Relaxed structures from a DFT study of CHCHCCHCCHCH adsorbed on Al/Cu-terminated η2-CuAl(001) (axes b < c < a)

They can include metastable forms and reference structures, such as a clean host or a free molecule. Learned potentials proposed many of the starting structures, and made any amorphous part.

A slab (Al60C7Cu55H5), relaxed in rev-vdW-DF2 with the first 80 atoms held:
127
Lattice="11.861 0 0 -5.7262 10.3872 0 0 0 27.5" pbc="T T F"
Al 3.222 1.439 6
Cu 5.719 1.651 6.026
Al -0.295 3.516 6
Cu 2.202 3.728 6.026
Al 8.048 5.594 6
Cu -1.315 5.806 6.026
Al 4.531 7.671 6
Cu 7.028 7.883 6.026
Al 1.013 9.749 6
Cu 3.511 9.961 6.026
Al 8.217 1.863 6.053
Al 4.699 3.94 6.053
Al 1.182 6.018 6.053
Al -2.335 8.095 6.053
Al 6.008 10.173 6.053
Cu 1.074 1.818 7.314
Cu 9.417 3.895 7.314
Cu 5.9 5.973 7.314
Cu 2.382 8.05 7.314
Cu -1.135 10.128 7.314
Cu 10.333 1.429 7.399
Cu 6.815 3.507 7.399
Cu 3.298 5.584 7.399
Cu -0.219 7.662 7.399
Cu -3.737 9.739 7.399
Al 5.745 1.694 8.638
Al 2.228 3.772 8.638
Al -1.29 5.849 8.638
Al 7.054 7.926 8.638
Al 3.536 10.004 8.638
Al 2.954 0.985 8.86
Al -0.563 3.063 8.86
Al 7.78 5.14 8.86
Al 4.263 7.217 8.86
Al 0.745 9.295 8.86
Al 0.163 0.276 9.083
Al 8.507 2.353 9.083
Al 4.989 4.431 9.083
Al 1.472 6.508 9.083
Al -2.046 8.586 9.083
Cu 7.436 0.541 10.321
Cu 3.919 2.618 10.321
Cu 0.401 4.696 10.321
Cu -3.116 6.773 10.321
Cu 5.227 8.851 10.321
Cu 4.834 0.152 10.406
Cu 1.317 2.229 10.406
Cu -2.201 4.307 10.406
Cu 6.143 6.384 10.406
Cu 2.625 8.462 10.406
Al 9.552 0.107 11.668
Cu 0.189 0.319 11.694
Al 2.686 0.531 11.72
Al 6.035 2.185 11.668
Cu 8.532 2.397 11.694
Al -0.832 2.608 11.72
Al 2.517 4.262 11.668
Cu 5.015 4.474 11.694
Al 7.512 4.686 11.72
Al -1 6.34 11.668
Cu 1.497 6.551 11.694
Al 3.995 6.763 11.72
Al -4.518 8.417 11.668
Cu -2.02 8.629 11.694
Al 0.477 8.841 11.72
Cu 7.404 0.486 12.982
Cu 3.886 2.564 12.982
Cu 0.369 4.641 12.982
Cu -3.148 6.718 12.982
Cu 5.195 8.796 12.982
Cu 4.802 0.097 13.067
Cu 1.284 2.175 13.067
Cu -2.233 4.252 13.067
Cu 6.111 6.33 13.067
Cu 2.593 8.407 13.067
Al 0.214 0.362 14.305
Al 8.557 2.44 14.305
Al 5.04 4.517 14.305
Al 1.523 6.595 14.305
Al -1.995 8.672 14.305
Al 5.801 1.719 14.52
Al 2.239 3.872 14.516
Al -1.268 5.955 14.518
Al 7.091 7.995 14.54
Al 3.549 9.988 14.578
Al 2.92 1 14.713
Al -0.549 3.149 14.759
Al 7.815 5.185 14.76
Al 4.327 7.246 14.795
Al 0.761 9.33 14.758
Cu 10.242 1.314 15.856
Cu 4.129 2.949 15.853
Cu 6.788 3.322 16.005
Cu 7.646 0.943 16.054
Cu 3.288 5.433 16.13
Cu -0.325 7.548 16.101
Cu -3.826 9.571 16.087
Cu 0.629 5.157 16.164
Cu -2.892 7.153 16.235
Cu 5.43 9.252 16.227
Al 0.464 0.86 17.145
Al 1.889 7.297 17.115
Al -1.598 9.396 17.132
Cu 2.965 1.17 17.187
Cu -0.393 3.144 17.25
Al -1.62 5.263 17.227
Al 6.713 7.329 17.249
Al 2.104 3.559 17.274
Cu 7.792 5.124 17.3
Cu 4.286 7.395 17.344
Cu 0.856 9.549 17.293
Al 5.524 1.589 17.515
Al 8.905 2.699 17.527
Al 5.245 4.549 17.603
Al 3.419 10.027 17.612
C 0.04 1.923 18.892
C 2.495 2.48 18.914
C 4.99 3.042 19.042
C 9.406 1.408 19.056
C 1.306 2.004 19.539
C 10.727 1.432 19.554
C 3.756 2.568 19.577
H 8.668 1.108 19.819
H 5.782 3.084 19.808
H 10.897 1.01 20.562
H 1.365 1.688 20.598
H 3.769 2.212 20.624

A slab (Al60C7Cu55H5), relaxed in rev-vdW-DF2 with the first 80 atoms held:
127
Lattice="11.861 0 0 -5.7262 10.3872 0 0 0 27.5" pbc="T T F"
Al 3.222 1.439 6
Cu 5.719 1.651 6.026
Al -0.295 3.516 6
Cu 2.202 3.728 6.026
Al 8.048 5.594 6
Cu -1.315 5.806 6.026
Al 4.531 7.671 6
Cu 7.028 7.883 6.026
Al 1.013 9.749 6
Cu 3.511 9.961 6.026
Al 8.217 1.863 6.053
Al 4.699 3.94 6.053
Al 1.182 6.018 6.053
Al -2.335 8.095 6.053
Al 6.008 10.173 6.053
Cu 1.074 1.818 7.314
Cu 9.417 3.895 7.314
Cu 5.9 5.973 7.314
Cu 2.382 8.05 7.314
Cu -1.135 10.128 7.314
Cu 10.333 1.429 7.399
Cu 6.815 3.507 7.399
Cu 3.298 5.584 7.399
Cu -0.219 7.662 7.399
Cu -3.737 9.739 7.399
Al 5.745 1.694 8.638
Al 2.228 3.772 8.638
Al -1.29 5.849 8.638
Al 7.054 7.926 8.638
Al 3.536 10.004 8.638
Al 2.954 0.985 8.86
Al -0.563 3.063 8.86
Al 7.78 5.14 8.86
Al 4.263 7.217 8.86
Al 0.745 9.295 8.86
Al 0.163 0.276 9.083
Al 8.507 2.353 9.083
Al 4.989 4.431 9.083
Al 1.472 6.508 9.083
Al -2.046 8.586 9.083
Cu 7.436 0.541 10.321
Cu 3.919 2.618 10.321
Cu 0.401 4.696 10.321
Cu -3.116 6.773 10.321
Cu 5.227 8.851 10.321
Cu 4.834 0.152 10.406
Cu 1.317 2.229 10.406
Cu -2.201 4.307 10.406
Cu 6.143 6.384 10.406
Cu 2.625 8.462 10.406
Al 9.552 0.107 11.668
Cu 0.189 0.319 11.694
Al 2.686 0.531 11.72
Al 6.035 2.185 11.668
Cu 8.532 2.397 11.694
Al -0.832 2.608 11.72
Al 2.517 4.262 11.668
Cu 5.015 4.474 11.694
Al 7.512 4.686 11.72
Al -1 6.34 11.668
Cu 1.497 6.551 11.694
Al 3.995 6.763 11.72
Al -4.518 8.417 11.668
Cu -2.02 8.629 11.694
Al 0.477 8.841 11.72
Cu 7.404 0.486 12.982
Cu 3.886 2.564 12.982
Cu 0.369 4.641 12.982
Cu -3.148 6.718 12.982
Cu 5.195 8.796 12.982
Cu 4.802 0.097 13.067
Cu 1.284 2.175 13.067
Cu -2.233 4.252 13.067
Cu 6.111 6.33 13.067
Cu 2.593 8.407 13.067
Al 0.214 0.362 14.305
Al 8.557 2.44 14.305
Al 5.04 4.517 14.305
Al 1.523 6.595 14.305
Al -1.995 8.672 14.305
Al 5.768 1.796 14.512
Al 2.266 3.844 14.537
Al -1.257 5.894 14.519
Al 3.549 10.097 14.491
Al 7.124 7.934 14.551
Al 2.986 1.038 14.744
Al 4.232 7.233 14.726
Al -0.52 3.1 14.781
Al 7.828 5.167 14.765
Al 0.749 9.349 14.754
Cu 5.439 9.175 15.841
Cu -0.335 7.532 15.942
Cu -3.747 9.57 15.99
Cu 7.669 0.997 16.149
Cu 10.313 1.246 16.097
Cu 6.696 3.392 16.099
Cu 3.173 5.444 16.101
Cu 4.145 3.026 16.21
Cu 0.618 5.068 16.203
Cu -2.889 7.208 16.172
Al 8.91 3.081 17.105
Al 5.398 5.25 17.124
Al 5.434 1.146 17.218
Cu 4.242 7.419 17.218
Cu 0.937 9.387 17.225
Al 3.407 9.755 17.233
Cu 2.992 1.001 17.262
Cu -0.504 3.12 17.317
Al 1.916 3.19 17.256
Cu 7.834 5.368 17.283
Al 1.712 7.064 17.279
Al -1.512 5.511 17.352
Al 0.446 0.45 17.544
Al 6.818 7.828 17.528
Al -1.629 9.033 17.566
C 3.853 8.672 18.895
C 1.367 8.253 18.96
C 6.339 9.241 18.984
C -1.144 8.221 19.327
C 2.612 8.426 19.584
C 5.048 9.033 19.559
C 0.145 8.008 19.732
H -4.752 9.439 19.749
H -1.911 7.959 20.071
H 0.32 7.6 20.744
H 2.648 8.389 20.688
H 4.959 9.18 20.651

A slab (Al60C7Cu55H5), relaxed in rev-vdW-DF2 with the first 80 atoms held:
127
Lattice="11.861 0 0 -5.7262 10.3872 0 0 0 27.5" pbc="T T F"
Al 3.222 1.439 6
Cu 5.719 1.651 6.026
Al -0.295 3.516 6
Cu 2.202 3.728 6.026
Al 8.048 5.594 6
Cu -1.315 5.806 6.026
Al 4.531 7.671 6
Cu 7.028 7.883 6.026
Al 1.013 9.749 6
Cu 3.511 9.961 6.026
Al 8.217 1.863 6.053
Al 4.699 3.94 6.053
Al 1.182 6.018 6.053
Al -2.335 8.095 6.053
Al 6.008 10.173 6.053
Cu 1.074 1.818 7.314
Cu 9.417 3.895 7.314
Cu 5.9 5.973 7.314
Cu 2.382 8.05 7.314
Cu -1.135 10.128 7.314
Cu 10.333 1.429 7.399
Cu 6.815 3.507 7.399
Cu 3.298 5.584 7.399
Cu -0.219 7.662 7.399
Cu -3.737 9.739 7.399
Al 5.745 1.694 8.638
Al 2.228 3.772 8.638
Al -1.29 5.849 8.638
Al 7.054 7.926 8.638
Al 3.536 10.004 8.638
Al 2.954 0.985 8.86
Al -0.563 3.063 8.86
Al 7.78 5.14 8.86
Al 4.263 7.217 8.86
Al 0.745 9.295 8.86
Al 0.163 0.276 9.083
Al 8.507 2.353 9.083
Al 4.989 4.431 9.083
Al 1.472 6.508 9.083
Al -2.046 8.586 9.083
Cu 7.436 0.541 10.321
Cu 3.919 2.618 10.321
Cu 0.401 4.696 10.321
Cu -3.116 6.773 10.321
Cu 5.227 8.851 10.321
Cu 4.834 0.152 10.406
Cu 1.317 2.229 10.406
Cu -2.201 4.307 10.406
Cu 6.143 6.384 10.406
Cu 2.625 8.462 10.406
Al 9.552 0.107 11.668
Cu 0.189 0.319 11.694
Al 2.686 0.531 11.72
Al 6.035 2.185 11.668
Cu 8.532 2.397 11.694
Al -0.832 2.608 11.72
Al 2.517 4.262 11.668
Cu 5.015 4.474 11.694
Al 7.512 4.686 11.72
Al -1 6.34 11.668
Cu 1.497 6.551 11.694
Al 3.995 6.763 11.72
Al -4.518 8.417 11.668
Cu -2.02 8.629 11.694
Al 0.477 8.841 11.72
Cu 7.404 0.486 12.982
Cu 3.886 2.564 12.982
Cu 0.369 4.641 12.982
Cu -3.148 6.718 12.982
Cu 5.195 8.796 12.982
Cu 4.802 0.097 13.067
Cu 1.284 2.175 13.067
Cu -2.233 4.252 13.067
Cu 6.111 6.33 13.067
Cu 2.593 8.407 13.067
Al 0.214 0.362 14.305
Al 8.557 2.44 14.305
Al 5.04 4.517 14.305
Al 1.523 6.595 14.305
Al -1.995 8.672 14.305
Al 5.798 1.763 14.531
Al 2.281 3.767 14.497
Al -1.297 5.91 14.542
Al 3.568 10.1 14.518
Al 7.096 7.975 14.572
Al 3.012 1.016 14.778
Al -0.567 3.075 14.754
Al 7.766 5.215 14.803
Al 4.288 7.31 14.756
Al 0.78 9.334 14.756
Cu 3.214 5.459 15.809
Cu 0.599 5.029 15.865
Cu 10.249 1.277 16.11
Cu 6.732 3.364 16.093
Cu -0.267 7.476 16.077
Cu -3.825 9.614 16.117
Cu 7.704 0.949 16.217
Cu 4.158 3.041 16.155
Cu -2.84 7.195 16.169
Cu 5.48 9.263 16.189
Al 8.963 3.152 17.088
Al -1.633 9.278 17.131
Al 0.597 1.051 17.15
Al 5.295 5.037 17.158
Al 3.258 9.455 17.243
Cu 3.027 1.211 17.299
Al 5.513 1.277 17.298
Cu -0.418 3.265 17.308
Cu 4.347 7.279 17.252
Cu 0.831 9.36 17.266
Al 2.095 3.674 17.408
Cu 7.834 5.324 17.355
Al 1.819 6.887 17.371
Al -1.396 5.593 17.512
Al 6.892 7.687 17.455
C 2.038 5.482 18.84
C 4.532 5.983 18.86
C -0.425 4.843 19.1
C 6.972 6.529 19.083
C 3.341 5.441 19.417
C 0.905 4.877 19.523
C 5.775 6.004 19.584
H -1.094 4.365 19.831
H 7.826 6.514 19.771
H 3.446 4.938 20.399
H 1.14 4.37 20.477
H 5.775 5.563 20.596

A slab (Al60C7Cu55H5), relaxed in rev-vdW-DF2 with the first 80 atoms held:
127
Lattice="11.861 0 0 -5.7262 10.3872 0 0 0 27.5" pbc="T T F"
Al 3.222 1.439 6
Cu 5.719 1.651 6.026
Al -0.295 3.516 6
Cu 2.202 3.728 6.026
Al 8.048 5.594 6
Cu -1.315 5.806 6.026
Al 4.531 7.671 6
Cu 7.028 7.883 6.026
Al 1.013 9.749 6
Cu 3.511 9.961 6.026
Al 8.217 1.863 6.053
Al 4.699 3.94 6.053
Al 1.182 6.018 6.053
Al -2.335 8.095 6.053
Al 6.008 10.173 6.053
Cu 1.074 1.818 7.314
Cu 9.417 3.895 7.314
Cu 5.9 5.973 7.314
Cu 2.382 8.05 7.314
Cu -1.135 10.128 7.314
Cu 10.333 1.429 7.399
Cu 6.815 3.507 7.399
Cu 3.298 5.584 7.399
Cu -0.219 7.662 7.399
Cu -3.737 9.739 7.399
Al 5.745 1.694 8.638
Al 2.228 3.772 8.638
Al -1.29 5.849 8.638
Al 7.054 7.926 8.638
Al 3.536 10.004 8.638
Al 2.954 0.985 8.86
Al -0.563 3.063 8.86
Al 7.78 5.14 8.86
Al 4.263 7.217 8.86
Al 0.745 9.295 8.86
Al 0.163 0.276 9.083
Al 8.507 2.353 9.083
Al 4.989 4.431 9.083
Al 1.472 6.508 9.083
Al -2.046 8.586 9.083
Cu 7.436 0.541 10.321
Cu 3.919 2.618 10.321
Cu 0.401 4.696 10.321
Cu -3.116 6.773 10.321
Cu 5.227 8.851 10.321
Cu 4.834 0.152 10.406
Cu 1.317 2.229 10.406
Cu -2.201 4.307 10.406
Cu 6.143 6.384 10.406
Cu 2.625 8.462 10.406
Al 9.552 0.107 11.668
Cu 0.189 0.319 11.694
Al 2.686 0.531 11.72
Al 6.035 2.185 11.668
Cu 8.532 2.397 11.694
Al -0.832 2.608 11.72
Al 2.517 4.262 11.668
Cu 5.015 4.474 11.694
Al 7.512 4.686 11.72
Al -1 6.34 11.668
Cu 1.497 6.551 11.694
Al 3.995 6.763 11.72
Al -4.518 8.417 11.668
Cu -2.02 8.629 11.694
Al 0.477 8.841 11.72
Cu 7.404 0.486 12.982
Cu 3.886 2.564 12.982
Cu 0.369 4.641 12.982
Cu -3.148 6.718 12.982
Cu 5.195 8.796 12.982
Cu 4.802 0.097 13.067
Cu 1.284 2.175 13.067
Cu -2.233 4.252 13.067
Cu 6.111 6.33 13.067
Cu 2.593 8.407 13.067
Al 0.214 0.362 14.305
Al 8.557 2.44 14.305
Al 5.04 4.517 14.305
Al 1.523 6.595 14.305
Al -1.995 8.672 14.305
Al 2.271 3.834 14.522
Al 3.551 10.107 14.503
Al 5.799 1.765 14.553
Al -1.323 5.866 14.613
Al 7.122 7.911 14.581
Al 2.998 1.045 14.733
Al 4.235 7.246 14.727
Al 0.763 9.337 14.721
Al -0.513 3.064 14.763
Al 7.795 5.177 14.757
Cu 5.433 9.184 15.861
Cu -3.815 9.632 15.943
Cu -0.302 7.527 15.959
Cu 10.28 1.241 16.129
Cu 6.744 3.395 16.119
Cu 0.592 5.06 16.093
Cu 3.214 5.431 16.05
Cu 7.703 1.014 16.239
Cu 4.17 3.048 16.181
Cu -2.852 7.245 16.255
Al 9.021 3.204 17.109
Al 5.455 5.259 17.104
Al -1.657 9.267 17.123
Cu 2.94 1.116 17.24
Cu 4.3 7.389 17.215
Cu 0.831 9.422 17.189
Al 5.471 1.279 17.305
Cu -0.415 3.103 17.285
Al 1.984 3.376 17.294
Cu 7.916 5.392 17.279
Al 1.759 7.003 17.258
Al 3.352 9.648 17.276
Al 0.408 0.492 17.558
Al 6.85 7.851 17.569
Al -1.28 5.73 17.728
C 3.887 8.516 18.928
C 6.333 9.289 18.972
C 1.591 7.496 19.155
C -0.697 6.464 19.494
C 5.042 9.031 19.551
C 2.697 8.14 19.688
H -4.774 9.529 19.742
C 0.413 7.143 19.927
H -1.453 6.31 20.281
H 4.943 9.231 20.634
H 2.714 8.371 20.77
H 0.429 7.472 20.982

A slab (Al60C7Cu55H5), relaxed in rev-vdW-DF2 with the first 80 atoms held:
127
Lattice="11.861 0 0 -5.7262 10.3872 0 0 0 27.5" pbc="T T F"
Al 3.222 1.439 6
Cu 5.719 1.651 6.026
Al -0.295 3.516 6
Cu 2.202 3.728 6.026
Al 8.048 5.594 6
Cu -1.315 5.806 6.026
Al 4.531 7.671 6
Cu 7.028 7.883 6.026
Al 1.013 9.749 6
Cu 3.511 9.961 6.026
Al 8.217 1.863 6.053
Al 4.699 3.94 6.053
Al 1.182 6.018 6.053
Al -2.335 8.095 6.053
Al 6.008 10.173 6.053
Cu 1.074 1.818 7.314
Cu 9.417 3.895 7.314
Cu 5.9 5.973 7.314
Cu 2.382 8.05 7.314
Cu -1.135 10.128 7.314
Cu 10.333 1.429 7.399
Cu 6.815 3.507 7.399
Cu 3.298 5.584 7.399
Cu -0.219 7.662 7.399
Cu -3.737 9.739 7.399
Al 5.745 1.694 8.638
Al 2.228 3.772 8.638
Al -1.29 5.849 8.638
Al 7.054 7.926 8.638
Al 3.536 10.004 8.638
Al 2.954 0.985 8.86
Al -0.563 3.063 8.86
Al 7.78 5.14 8.86
Al 4.263 7.217 8.86
Al 0.745 9.295 8.86
Al 0.163 0.276 9.083
Al 8.507 2.353 9.083
Al 4.989 4.431 9.083
Al 1.472 6.508 9.083
Al -2.046 8.586 9.083
Cu 7.436 0.541 10.321
Cu 3.919 2.618 10.321
Cu 0.401 4.696 10.321
Cu -3.116 6.773 10.321
Cu 5.227 8.851 10.321
Cu 4.834 0.152 10.406
Cu 1.317 2.229 10.406
Cu -2.201 4.307 10.406
Cu 6.143 6.384 10.406
Cu 2.625 8.462 10.406
Al 9.552 0.107 11.668
Cu 0.189 0.319 11.694
Al 2.686 0.531 11.72
Al 6.035 2.185 11.668
Cu 8.532 2.397 11.694
Al -0.832 2.608 11.72
Al 2.517 4.262 11.668
Cu 5.015 4.474 11.694
Al 7.512 4.686 11.72
Al -1 6.34 11.668
Cu 1.497 6.551 11.694
Al 3.995 6.763 11.72
Al -4.518 8.417 11.668
Cu -2.02 8.629 11.694
Al 0.477 8.841 11.72
Cu 7.404 0.486 12.982
Cu 3.886 2.564 12.982
Cu 0.369 4.641 12.982
Cu -3.148 6.718 12.982
Cu 5.195 8.796 12.982
Cu 4.802 0.097 13.067
Cu 1.284 2.175 13.067
Cu -2.233 4.252 13.067
Cu 6.111 6.33 13.067
Cu 2.593 8.407 13.067
Al 0.214 0.362 14.305
Al 8.557 2.44 14.305
Al 5.04 4.517 14.305
Al 1.523 6.595 14.305
Al -1.995 8.672 14.305
Al 5.811 1.773 14.52
Al 2.274 3.826 14.542
Al -1.269 5.899 14.549
Al 3.575 10.071 14.532
Al 7.046 7.913 14.59
Al -0.523 3.069 14.734
Al 7.794 5.158 14.727
Al 3.02 1.051 14.76
Al 4.263 7.288 14.779
Al 0.763 9.343 14.765
Cu -3.79 9.613 15.845
Cu 0.612 5.111 15.985
Cu -2.848 7.142 16.045
Cu 10.231 1.274 16.07
Cu 6.735 3.373 16.091
Cu 3.223 5.462 16.108
Cu -0.365 7.548 16.09
Cu 7.654 0.973 16.223
Cu 4.173 3.067 16.201
Cu 5.515 9.226 16.189
Al 8.989 3.15 17.09
Al 5.497 5.234 17.109
Al 0.511 0.804 17.165
Al 5.374 1.183 17.243
Cu -0.395 3.137 17.199
Cu 7.922 5.358 17.242
Al 1.83 7.163 17.174
Cu 2.922 1.188 17.255
Cu 4.401 7.389 17.311
Cu 0.74 9.401 17.29
Al 3.272 9.587 17.283
Al 2.051 3.576 17.364
Al -1.943 9.114 17.517
Al -1.374 5.538 17.573
Al 7.169 7.84 17.621
C 1.63 0.921 18.89
C 0.804 3.307 18.969
C -3.358 8.864 19.017
C -0.435 5.499 19.33
C 1.12 2.081 19.575
C -3.89 10.073 19.553
C 0.363 4.472 19.746
H -3.19 8.101 19.796
H -0.608 6.287 20.078
H -4.198 10.053 20.615
H 0.95 1.983 20.663
H 0.753 4.497 20.778
